First-principles data

At the strained cells' levels (r2SCAN, without spin-orbit coupling) level, orthorhombic Sr3In2P4 (Pnnm, No. 58) (temperature: 600, bands: hse06, carriers: electrons, doping: 19) shows a CBM deformation potential E_def of 2.6 eV.
According to HSE06 hybrid DFT, hexagonal HfMoN2 (P63/mmc, No. 194) has a formation energy from the elements of -0.7 eV atom⁻¹.
According to HSE06 hybrid DFT, rhombohedral SmZnPO (R-3m, No. 166) has an aa component of the lattice thermal conductivity tensor at room temperature (phonon Boltzmann equation, DFT-HSE06) of 9.84 W/m-K, a lattice contribution to the thermal conductivity along b at room temperature (Boltzmann transport, HSE06 hybrid functional) of 9.84 W/m-K, a lattice part of the thermal conductivity parallel to c at room temperature (Boltzmann transport theory, HSE06 hybrid DFT) of 5.47 W/m-K, a κ-weighted median phonon MFP (HSE06, BTE, 300 K) of 71.3 nm, an average isotopically pure lattice thermal conductivity at room temperature (BTE, HSE06) of 8.67 W/m-K and a 4-phonon scattering normalised by total scattering for heat-transporting modes at room temperature (phonon Boltzmann equation, HSE06 hybrid DFT) of 6.2 %.
According to r2SCAN meta-GGA, monoclinic Sc4O4SeS2 (Pc, No. 7) has a magnetic moment of 0.0 Bohr magnetons per atom.
According to r2SCAN meta-GGA, the (100) surface of orthorhombic MgZr8 (Cmcm, No. 63) has a surface formation energy of 1.6 J m-2.
According to HSE06 hybrid DFT, tetragonal Ga2TeSe2 (I41md, No. 109) has a theoretical minimum direct band gap of 2.56 eV and a theoretical fundamental gap including spin–orbit effects of 2.20 eV.
According to r2SCAN+rVV10, the (10-1) surface of X2-scandium oxyorthosilicate has a valence band maximum below the vacuum level of 7.6 eV.
According to phonons alone in r2SCAN, at 300 K, orthorhombic LaGeSb (Cmcm, No. 63) has an electron mean free path λ at room temperature (r2SCAN) of 10.7 nm.